Calculated properties

At the PBE0 level, ordered InAs0.25Sb0.75 (Pmm2) (+2% biaxial strain parallel to (001), zero out-of-plane strain) shows a calculated minimum direct band gap of 0.541 eV.
According to PBEsol, BaPdTe (F-43m) has a calculated minimum direct band gap of 0.591 eV.
According to rev-vdW-DF2, ordered Si0.25Ge0.75 (R3m) (-1.5% (0001) biaxial strain) has a calculated minimum direct band gap of 0.405 eV.
According to HSE06, CdAlPSe (R3m) (on the lattice of ZnAlPSe) has a calculated minimum direct band gap of 3.065 eV.
According to r²SCAN+D3(BJ), KCsMg2As2 (P4mm) has a calculated minimum direct band gap of 1.613 eV.
According to DD-RSH-CAM, orthorhombic LaGaO3 (Pnma) has a calculated minimum direct band gap of 6.849 eV. As measured, it has a band gap of 4.4 eV (orthorhombic perovskite).
At the RS-DDH level, chalcopyrite BeSiAs2 shows a calculated minimum direct band gap of 1.609 eV.
At the AM05 level, NaBC (P63/mmc) shows a calculated minimum direct band gap of 0.972 eV.
According to HSE06, YSc2InN4 (yttrium scandium indium nitride) (Cmmm) has a calculated minimum direct band gap of 1.832 eV, a VRH shear modulus G of 125.5 GPa, an aggregate Young's modulus Y (VRH) of 310.4 GPa, a νH of 0.237, an aggregate compressional wave velocity VP of 7.909 km/s and a transverse elastic wave velocity in the polycrystal of 4.644 km/s.
According to PBEsol, Ba2CaMoO6 (barium calcium molybdenum oxide) (C2/m) has a calculated minimum direct band gap of 2.267 eV.
At the DD-PBE0 level, BaSrNCl (R3m) shows a calculated minimum direct band gap of 2.867 eV.
According to GW (G₀W₀@HSE06), HfAuIn intermetallic (F-43m) has a calculated minimum direct band gap of 1.285 eV.
According to r2SCAN, Cs2InBiCl6 (Fm-3m) has a calculated minimum direct band gap of 1.301 eV.
At the LDA level, BeTe (beryllium telluride) (P42/mnm) (external pressure of 2 GPa) shows a calculated minimum direct band gap of 2.049 eV. In the lab, BeTe (F-43m) at ambient pressure shows a smallest direct gap of 4.1 eV (298 K).
At the HSE06 level, Ba3Mg2Cu2P4 (barium magnesium copper phosphide) (P-3m1) (lattice parameters set to Ba3Mg2Cu2As4 values) shows a calculated minimum direct band gap of 1.418 eV.
According to HSE06, ZnN6 (zinc nitride) (C2) (-2.4% biaxial strain parallel to (001), zero out-of-plane strain) has a calculated minimum direct band gap of 4.814 eV.
At the PBEsol0 level, ZrTi2GeO8 (Cmmm) shows a calculated minimum direct band gap of 4.269 eV.
According to DD-RSH-CAM+SOC, BeZn3Te4 (beryllium zinc telluride) (P-4m2) (-1.2% (100) biaxial strain) has a calculated minimum direct band gap of 2.544 eV.
According to HSE06, Ga2Te3 (gallium sesquitelluride) (I41md) (-1.5% (001) biaxial strain) has a calculated minimum direct band gap of 1.750 eV.
According to HSE06, Mg2HgO3 (magnesium mercury oxide) (C2/c) has a calculated minimum direct band gap of 1.045 eV and a reciprocal of the direction-averaged inverse hole effective mass of 0.797 mₑ.
According to mBJ, BeS (beryllium monosulfide) (P42/mnm) (+1.5% (001) biaxial strain) has a calculated minimum direct band gap of 5.188 eV.
At the HSE06 level, Ba3As2O8 (R-3m) (lattice parameters set to Ba3Ta2O8 values) shows a calculated minimum direct band gap of 5.967 eV.
At the r²SCANh level, Pb3SiO8 (Cmmm) (on the lattice of Sn3SiO8) shows a calculated minimum direct band gap of 1.440 eV.
According to DD-r²SCANH, KNaLi2Se2 (P4mm) (on the lattice of KNaLi2S2) has a calculated minimum direct band gap of 4.420 eV.
According to evGW@r²SCAN, Cs2PdClBr3 (Amm2) has a calculated minimum direct band gap of 4.911 eV.
According to MS2, K2ZrH6 (P-62m) has a calculated minimum direct band gap of 4.292 eV.
According to MS0, Mg2Zn2Se3Te (Cm) has a calculated minimum direct band gap of 1.101 eV.
According to r²SCANh, AgNCO (P21/m) (-4.5% uniaxial strain along [100], other dimensions held) has a calculated minimum direct band gap of 4.335 eV.
At the r²SCAN+D3(BJ) level, HgPtCl6 (mercury platinum chloride) (C2/m) ([001] axis strained uniaxially by -3%) shows a calculated minimum direct band gap of 1.600 eV.
At the AM05 level, Bi2Ti4O11 (bismuth tetratitanate) (C2/m) shows a calculated minimum direct band gap of 2.521 eV.
At the DD-RSH-CAM level, Ba2Nb2O7 (barium niobium oxide) (C2/m) ([010] axis strained uniaxially by +1.5%) shows a calculated minimum direct band gap of 7.710 eV.
According to HSE06, Cu2InAlS4 (I-42m) has a calculated minimum direct band gap of 1.793 eV.